First-principles data

With rev-vdW-DF2, we obtain for the band of the As-H stretch of AsH2 bonded to Si (the higher in wavenumber of 2 such; one mode per cell) at the reacting site after the step AsH3(g) → AsH2* + H* (at neighbouring atoms of two dimers in one row (bare Si and bare Ge)) on (2×1) reconstruction of clean Si(001) (slab model with a cell area of 2.4 nm²) (remark: not checked against measurements; the product may have lower forms) an out-of-plane IR intensity per cell of 3.5 km/mol. Calculations on the band of the Hf-N stretch of N bonded to two C and Hf (mixed with the skeletal bend at N bonded to two C and Hf; the lower in wavenumber of 2 such; 2 modes per cell) at the reacting site before the step O-H* + O-Hf(NEtMe)3* → (O)2Hf(NEtMe)2* + HNEtMe (earlier: Hf(NEtMe)4 binds at O-H and loses NEtMe as HNEtMe) on a-SiO2 surface at a coverage of 4.1 OH/nm² (slab model with a cell area of 1.5 nm²) with r2SCAN+rVV10 (remark: not checked against measurements; one small patch, and a learned potential made the glass) yield an out-of-plane IR intensity per cell of 2.9 km/mol.